Pt₂InGa (Pmmn, #59), (0 0 1) surface
functional: RPA, on RPBE's structures
E_ads^RPA(OH): 0.07 eV

Nb₃Au₂TlC₂ (P3m1, #156), (0001) surface, sites: 1
functional: RPA, on RPBE's structures
E_ads^RPA(OH): 0.38 eV

Ru₂Pd (P3̄m1, #164), (0001) surface, sites: 1
functional: RPA, on RPBE's structures
E_ads^RPA(OH): 0.67 eV

NiAsSe (Pmn2₁, #31), (1 1 0) surface, sites: 1
functional: RPA, on RPBE's structures
E_ads^RPA(OH): 0.22 eV